DFT results

According to r²SCAN, Cd4S3Se2Zn [R3m] has a calculated band gap of 1.2 eV.

According to DFT-LDA, MgSr2Zn [P4/mmm] ([100], [001] shear strain component = +1.12%) has a density of states within about 0.2 eV of the Fermi level of 0.766 states/eV per atom and a mean Fermi velocity of 4.187 10⁵ m/s.

At the r²SCAN level, CoTa2W [Fm-3m] shows a density of 15.93 g/cm³, a mean distance to the nearest neighbour of 2.735 Å, a lattice constant a of 6.317 Å and a mean distance from the Co site to its 8 nearest neighbours of 2.735 Å.

At the PBEsol+D3 level, BiSeO [I4/mmm] shows a hole mass (harmonic mean over directions) of 0.136 m_e, a shear modulus (Hill average) of 16.82 GPa, a Young's modulus (Hill average) of 47.34 GPa, an elastic constant C11 of 143.2 GPa and an elastic constant C12 of 88.76 GPa.